Calculated properties

| Formula | Space group | Case | Method | Remark | Result |
|---|---|---|---|---|---|
| initially bare Rh(111), after adsorbing 8.0 I per nm² | - | 0.75 nm² cell | RPBE//r²SCAN+rVV10 | r2SCAN+rVV10 missed its lab check on level shifts; r2SCAN+rVV10's magnetism here may be an artefact | electron work function 4.16 eV; work function change upon surface modification -0.83 eV |
| grain-boundary Cu in fcc Al (Σ19 symmetric tilt, (331) plane, [1-10] axis) | - | solute concentration at the boundary of 1 atom/0.87 nm² | r²SCAN | not checked against measurements | ΔE<sub>seg</sub>,FS from substitutional bulk Al, solute in as-cleaved position, negative if bound 0.21 eV |
| Si-terminated bare CoSi<sub>2</sub>(111) surface (outermost trilayer Si-Co-Si) | - | surface Co atom (bonded to 7 Si, and to P of the adsorbate; 0.2 Å below the adsorbate-free surface's top heavy atom) beside intact adsorbed PCl3, adsorbed at a surface density of 0.91 × 10¹⁴ per cm² | PBEsol ΔSCF on r²SCAN+rVV10 geometries | its lab check passed, but had no case like this; its calibration, in a metal, may not carry over; at best metastable, as a reacted form is lower | E<sub>B</sub>(Co 2p3/2) (E<sub>F</sub> = 0, calibrated to one experimental line) 778.76 eV |
| amorphous InGaO_x (In/Ga = 1/1) | - | O atom (bonded to 1 In and 2 Ga; 2.96 Å from the defect) at interstitial H (charge -1; as a hydroxyl; nearest metals Ga at 2.4 Å, In at 2.7 Å, In at 2.8 Å, Ga at 3.0 Å and Ga at 3.1 Å) | r²SCAN | not checked against measurements; a learned potential made the glass; it may ionize in a larger cell; metals trap two of the electrons, and in HSE06 such forms are almost never as stable as charge +1; without the cell's charged background, about 0.2 eV higher per unit of positive charge; with the core hole its sign may differ | initial-state O 1s core-level shift (CLS) from the mean O binding energy in the defect-free film 0.15 eV; initial-state O 1s core-level binding energy shift relative to the same atom in the defect-free structure 0.18 eV |
| VN | P-6m2 | Si migration by the interstitial mechanism | optB86b-vdW on r²SCAN geometries | not checked against measurements | 3D migration barrier 2.41 eV; highest saddle-point energy along the Si diffusion path relative to bulk Si 10.42 eV |
| ZnF2(110) with one added ZnF2 unit | - | reaction Zn* + 2 F* + PMe3(g) → ZnF2(PMe3)(g) at the added Zn atom (originally bonded to 5 F), 1.65 nm² cell | ωB97M-V//r²SCAN+rVV10 | not checked against measurements | overall reaction energy per atom removed 1.41 eV |
| amorphous In-Zn oxide (In:Zn = 2:1) | - | O atom (bonded to 4 In; to 3 In without the defect; 2.64 Å from the defect) at an O vacancy (charge +2; the missing O was bonded to 3 In; nearest metals In at 2.3 Å, In at 2.3 Å, In at 2.4 Å, Zn at 3.1 Å and In at 3.6 Å) | r²SCAN | such values missed their lab check; a learned potential made the glass | ¹⁷O C_Q 3.06 MHz; EFG asymmetry parameter η 0.51 |
| amorphous In<sub>3</sub>GaZn<sub>2</sub>O<sub>8</sub> capped with amorphous Al<sub>2</sub>O<sub>3</sub> | - | O vacancy (charge +2; 3.3 Å into the amorphous Al2O3 from the interface; nearest its centre are Al at 2.1 Å, Al at 2.2 Å and O at 2.4 Å) in a stack | PBEsol on HSE06 geometries | atoms' shifts narrowly missed their lab check; one small model of the interface; includes a wider rearrangement of the stack | initial-state Al 2p XPS shift produced by the defect at a single atomic site 2.1 Å from its center 0.89 eV; initial-state Al 2p XPS shift produced by the defect at a single atomic site 2.2 Å from its center 0.33 eV; initial-state O 1s binding-energy shift caused by the defect (one atom 2.4 Å from the defect's centre, the 4th highest in value of 4 sorts there) 0.71 eV; defect-induced O 1s core-level binding energy shift (initial-state approximation, single atom at 2.4 Å from the defect centre, 3rd highest in value of 4 groups there) 0.83 eV; defect-induced ΔE<sub>B</sub>(O 1s) (initial state, one atom 2.4 Å from the defect center, 2nd highest of 4 distinct values there) 1.00 eV; initial-state ΔBE(O 1s) due to the defect (single atom, highest ΔBE of 4 site types 2.4 Å from defect center) 1.14 eV |
| Ge(100)-(2×1):H with H–Ge–Ge–H dimers | - | Si atom (in SiH3; bonded to 3 H, and to Ge of the surface) of the adsorbed product of the step Ge-H* + SiH3(NiPr2) → Ge-SiH3* + HNiPr2, adsorbed at a surface density of 0.78 × 10¹⁴ per cm² | r²SCAN on r²SCAN+rVV10 geometries | the product may have lower forms | initial-state Bader charge of Si (no core hole) 2.08 e; q<sub>Bader</sub>(Si) with the core hole (hole charge included) 1.08 e; screening electrons gained by the adsorbate with the core hole (Bader count, which overstates charge transfer) 0.79 |
| CH<sub>3</sub>CH<sub>2</sub>I adsorbed on (111)-oriented iridium after prior adsorption of 1.9 C₅H₅ groups per nm² | - | slab cell with a surface area of 1.61 nm² | optB88-vdW//rev-vdW-DF2 | the same calculation in rev-vdW-DF2 missed its lab check on clean surfaces; the layer has a lower arrangement that the search missed | E<sub>ads</sub> (negative if bound) -0.99 eV |
| monoclinic hafnia | P2<sub>1</sub>/c | W incorporated on the Hf sublattice next to an O vacancy defect, charge 0, spin 1, on the O site with 4 Hf at a mean 2.20 Å, about C1 symmetry, nucleus: Hf with 6 O at 2.02 to 2.24 Å, 3.36 Å from the atom with the most spin | HSE | hardly checked against measurements for such a metal; the isotropic part lacks core polarization | ¹⁷⁷Hf principal hyperfine coupling constant (smallest in magnitude) -9.98 MHz; ¹⁷⁷Hf HFC principal value A<sub>ii</sub> (second largest in magnitude) -10.9 MHz; principal component of A(¹⁷⁷Hf) with the largest absolute value -12.2 MHz |
| single Co atom adsorbed on a pseudomorphic Ag bilayer on Ru(0001) | - | - | GGA-PBEsol | the same calculation in r2SCAN+rVV10 missed its lab check on metal adatoms; the adatom is metastable, as it's lower once it enters or rearranges the surface; the adatom is partly embedded, or the surface buckles under it; the added element's arrangement is assumed | E<sub>b</sub> of the adatom relative to the free atom (negative = bound) -2.770 eV |
| monoclinic zirconium dioxide | - | C in an interstitial position, total spin moment of 1 μB in the +3 charge state and 0 μB in the +2 charge state, with a metastable structure in the +3 charge state | r²SCAN | one charge is never the lowest (negative U); the host also self-traps holes; such barriers missed their lab check, and real ones can be far lower | E<sub>b</sub>,p (classical, CC diagram, q = +2 before capture) 0.12 eV |
| cubic trinickel silicide (Ni<sub>3</sub>Si) | Pm-3m | hop of a host Ni atom into an adjacent Ni vacancy, migration path of 2.45 Å, initial-to-final site vector (0.5, 0, 0.5) in crystal coordinates | r²SCAN + a wind-force scattering model | this method missed its lab check; may be far off, as the crystal has few carriers; rough, as the atom's moment jumps along the path; rough, as its electronic state may switch along the path; not relaxed in its magnetic state; the calculated sign isn't robust; its sign is often wrong in transition metals | electron-wind parameter K = ρZ_wind for I ∥ jump vector, counted negative when the wind drives the atom along the electron flow -27 micro-ohm cm |
| amorphous oxide with a metal composition of In:Ga:Zn = 2:3:1 | - | In atom (bonded to 6 O; 3.65 Å from the defect) at an O vacancy (charge 0; the missing O was bonded to 3 In; nearest metals In at 1.8 Å, In at 2.0 Å, In at 2.5 Å, Zn at 3.4 Å and Ga at 3.5 Å) | LAK on r²SCAN geometries | such values missed their lab check, which had only other elements; a learned potential made the glass | ¹¹⁵In nuclear quadrupole coupling constant (C_Q) 122 MHz |
| the reaction Pt(Cp)* + O* → Pt* + cyclo[CH(O)CHCHCHCH]* on Pt(111) | - | - | rev-vdW-DF2 | this method missed its lab check; the saddle is only one stage's, and another may be higher; a much lower path may exist; DFT didn't follow the whole path | E<sub>a</sub> relative to separately adsorbed reactants 1.44 eV |
| wurtzite AlN | P63mc | Si on Al's site next to Zn on Al's site, charge +1, spin 1/2, about C1 symmetry, nucleus: Al with 4 N at 1.87 to 1.91 Å, 1.91 Å from the atom with the most spin | DD-PBE0 on HSE06 geometries | - | ²⁷Al nuclear quadrupole coupling constant (NQCC) 5.12 MHz; integrated spin magnetization in the atom's Voronoi volume -0.003 electrons |
| a-InGaZnO (In:Ga:Zn = 2:1:3) with one O atom replaced by F | - | site average | r²SCAN + transition-state theory | a learned potential made the glass; not checked against measurements; a lower hop is often missed; one hop doesn't show how mobile it is | log₁₀ of the minimum-barrier F site-to-site hop rate (per s), charge +1, at 100 °C -12.4; log₁₀ of the minimum-barrier F site-to-site hop rate (per s), charge +1, at 250 °C -5.3; log₁₀ of the minimum-barrier F site-to-site hop rate (per s), charge +1, at 400 °C -1.3 |
| hafnon (hafnium silicate) | - | Ti incorporated on the Hf sublattice next to Y incorporated on the Hf sublattice, charge 0, spin 1/2, about C1 symmetry, nucleus: O with 1 Si at 1.67 Å, 1 Ti at 2.04 Å and 1 Hf at 2.69 Å, 2.21 Å from the atom with the most spin | r²SCAN on HSE06 geometries | - | ¹⁷O quadrupolar coupling constant C<sub>Q</sub> 6.75 MHz; integrated spin magnetization in the atom's Voronoi volume 0.401 electrons |
| gaseous SbHCl | - | name: chlorohydridoantimony | binary-encounter-Bethe (BEB) theory on G0W0 levels//ωB97X-D3(BJ) | this method missed its lab check | maximum total ionisation cross section by electron impact 8.94 Å² |
| diamond(111), with one H on each top C atom, after replacing 18.3 H per nm² by F | - | removal of one surface atom as CF(g), 0.88 nm² slab cell | r²SCAN+rVV10 | not checked against measurements; an upper bound | lowest removal energy found among the sites, with any ligands supplied by the surface 9.25 eV |
| ZrC | Fm-3m | Os migration by the interstitial mechanism | r²SCAN | - | Bader charge on Os at the saddle point 0.20 e; transition-state osmium magnetic moment 0 Bohr magnetons; relaxation volume ΔV<sub>rel</sub> at the transition state 25.0 Å3; closest Os-C contact in the saddle-point configuration 1.93 Å; closest Os-Zr contact in the saddle-point configuration 2.24 Å |
| hexagonal osmium (Os) | P6<sub>3</sub>/mmc | vacancy-assisted K migration, substituting for Os, as a complex with a vacant Os site | r²SCAN | - | net atomic charge of K from Bader analysis, lowest-energy state 0.50 e; local magnetic moment on K in the most stable configuration 0 Bohr magnetons; relaxation volume Ω<sub>rel</sub> of the lowest-energy state 2.8 Å3; closest K-Os contact in the lowest-energy structure 2.53 Å |
| La<sub>2</sub>Hf<sub>2</sub>O<sub>7</sub> in non-crystalline form | - | reaction La-O + H2O → La-OH + H-O of one molecule with one La-O bond, at one 2.5 Å La–O bond chosen for a low-energy product, with the attacked La bonded to 7 O and the leaving O bonded to 2 Hf and 1 La at 105° and 108° to the bond | r²SCAN on r²SCAN+rVV10 geometries | not checked against measurements; a learned potential made the glass; other bonds change too; the search is unsure in glasses with a metal; the energy may include a settling of the glass | pre-reactive complex energy relative to the separated reactants (free molecule and empty glass) -0.04 eV |
| β-silicon nitride | P6<sub>3</sub>/m | Tc incorporated on the Si sublattice, total spin moment of 2 μB in the -3 charge state and 3 μB in the -4 charge state, with a metastable structure in the -3 charge state | HISS | one charge is never the lowest (negative U); an unsure charge correction; such values missed their lab check | vertical photoluminescence energy for electron capture at charge -3 1.26 eV; vertical photoionisation energy for electron release from charge state -4 4.08 eV; photon energy of vertical emission on hole capture at charge -4, if radiative 2.54 eV; vertical optical ionization energy, hole to the valence band, initial charge state -3 5.37 eV |
| c-indium(III) oxide | - | Ga incorporated on the In sublattice next to N incorporated on the O sublattice, charge 0, spin 1/2, on the In site with 6 O at a mean 2.19 Å, about C1 symmetry, nucleus: In with 5 O at 2.17 to 2.21 Å and 1 N at 2.25 Å, 2.25 Å from the atom with the most spin | PBEsol on HSE06 geometries | - | NQCC of ¹¹⁵In 157 MHz; integrated spin magnetization in the atom's Voronoi volume -0.002 electrons |
| bimolecular gas-phase exchange TaI<sub>5</sub> + BCl<sub>3</sub> → TaClI<sub>4</sub> + BCl<sub>2</sub>I | - | - | PW6B95-D3(BJ)//ωB97X-D3(BJ) | not checked against measurements | molar reaction enthalpy Δ<sub>r</sub>H at T = 298 K 16.8 kJ/mol |
| Cl_i defect in amorphous In-Ga-Zn oxide, cation ratio In:Ga:Zn = 1:4:1 | - | - | r²SCAN | a learned potential made the glass; not checked against measurements; a lower hop is often missed; one hop doesn't show how mobile it is | standard deviation across sites of the lowest single-hop activation energy of Cl, charge -1 0.58 eV |
| WCl5 adsorbed on Si-terminated tetragonal WSi2(112) precovered with 3.2 N(CH3)2 per nm² | - | 1.24 nm² cell | RPBE//rev-vdW-DF2 | the same calculation in rev-vdW-DF2 missed its lab check on clean surfaces | E<sub>ads</sub> (negative if bound) 0.78 eV; weakening of adsorption relative to the clean surface (positive if weaker) 2.10 eV |
| wurtzite AlN with Zn on 16.7% of the cation sites and Hf on 16.7% of the cation sites | - | (0001) film at -3% biaxial strain, one quasi-random Al32Zn8Hf8N48 cell, uniform polarization reversal through the layered hexagonal structure | DFT-LDA | the same calculation in r2SCAN+rVV10 missed its lab check; real films switch at far lower fields | E<sub>c</sub>,int from the path's maximum slope, forward direction 43.0 MV/cm; E<sub>c</sub> (intrinsic, max. path slope, backward) 39.9 MV/cm |
| RuAl | Pm-3m | Br trapped at a vacancy of Al | r²SCAN | not checked against measurements; the small cell strains the interstitial, raising its energy; the lone vacancy reconstructs, with one Ru atom moved from its own site to a site of Al | log₁₀ c<sub>v</sub> for 50% Br trapping at 100 °C (c<sub>v</sub> in vacancies per host atom) -87.4; log₁₀ c<sub>v</sub> for 50% Br trapping at 400 °C (c<sub>v</sub> in vacancies per host atom) -48.3; log₁₀ c<sub>v</sub> for 50% Br trapping at 800 °C (c<sub>v</sub> in vacancies per host atom) -30.1 |
| clean anatase TiO<sub>2</sub>(101) | - | C atom (bonded to 3 H and C) of intact adsorbed EtOH, adsorbed at a surface density of 0.86 × 10¹⁴ per cm² | r²SCAN ΔSCF on r²SCAN+rVV10 geometries | - | E<sub>B</sub>(C 1s) (adsorbate-free surface E<sub>vac</sub> = 0, calibrated to one experimental line) 290.41 eV |